hexagonal AlCu2Sr (P6_3/mmc, No. 194) | DFT (PBEsol) | phonon-limited resistivity at 300 K 10.3 μΩ cm